Calculations on antiperovskite Na₃OCl with DFT-LDA (remark: without LO-TO splitting) yield a top optical phonon of 446 cm-1.
Calculations on TaSSe (space group P6̄m2) with PET-OMat-S (machine-learned potential) (remark: doubtful: it includes the strain energy of another functional's geometry) yield an energy of formation of -0.91 eV/atom.
Calculations on Hg₆STe₅ (space group Cm) with PET-OMat-S (machine-learned potential) yield a shear modulus (Hill average) of 12.53 GPa and a Young's modulus (Hill average) of 33.54 GPa.
Calculations on ZrSiGe2 (space group P-4m2) with r²SCAN yield a density of 4.389 g/cm³, a mean distance to the nearest neighbour of 2.490 Å, a lattice constant a of 4.028 Å, a lattice constant c of 24.68 Å and a mean distance from the Zr site to its 4 nearest neighbours of 2.653 Å.
Calculations on Sr2TiSnO6 (space group P4/mmm) (+6.75% shear strain between [110] and [001]) with r²SCAN yield a computed smallest direct gap of 3.246 eV.
With GGA-PBEsol, we obtain for In₂TeS (space group Fmmm) (-1% biaxial strain in the (001) plane) an energy relative to the unstrained cell of 1.218 meV/atom and a mean in-plane stress, positive in tension of -0.679 GPa.
With GGA-PBEsol, we obtain for W₃MoO₁₂ (space group Amm2) (-1% uniaxial strain along [100]) a lattice constant a of 5.268 Å, a lattice constant b of 10.69 Å, a lattice constant c of 7.893 Å, a density of 6.269 g/cm³, a mean distance to the nearest neighbour of 1.824 Å and a shortest distance from O to its first shell of neighbours of 1.731 Å.
Calculations on thallium monochloride (space group Fm3̄m) (+1.5% shear strain between [110] and [001]) with GGA-PBE (remark: doubtful) yield a static permittivity of 24.4. Experiment gives unstrained TlCl (CsCl type, Pm-3m) a static permittivity of 31.9 (infrared reflectivity oscillator fit).
Calculations on LaRe₂SiC (space group Cmcm) with GGA-PBE (remark: doubtful: it includes the strain energy of another functional's geometry) yield an energy of formation of -0.41 eV/atom.
With GGA-PBEsol, we obtain for PtPdNi₂Ge₄ (space group Pm) (-3.6% uniaxial strain along [010]) a lattice constant a of 5.629 Å, a lattice constant b of 3.438 Å, a lattice constant c of 6.023 Å, a density of 10.11 g/cm³, a mean distance to the nearest neighbour of 2.408 Å and a shortest distance from Pt to its first shell of neighbours of 2.410 Å.
With rev-vdW-DF2, we obtain for vanadium tribromide (space group R3̄) a density of 4.571 g/cm³, a mean distance to the nearest neighbour of 2.527 Å, a lattice constant a of 6.338 Å, a lattice constant c of 18.21 Å and a mean distance from the V site to its 6 nearest neighbours of 2.528 Å. As measured, it has a density of 4.2 g/cm³ (BiI3 type, 298 K, pycnometer) and a = 6.4, c = 18.53 Å (FeCl3 type, 298 K).
With GGA-PBE, we obtain for RuCoNiSi6 (space group P3m1) a density of states within about 0.2 eV of the Fermi level of 0.330 states/eV per atom.
Calculations on a nanosheet of In₂GaAlSe₆ with GLLB-SC yield a computed band gap of 2.30 eV.
Calculations on Gd2Fe17B3 (space group R-3m) with PBE+U yield a volume of 12.5 Å³/atom.
With GGA-PBE, we obtain for Fe₂Co₇Mn (space group P3m1) (remark: doubtful) a volume of 10.9 Å³/atom.
With PBE+U, we obtain for GdRh₃Si₇ (space group R3̄c) an energy of formation of -0.67 eV/atom.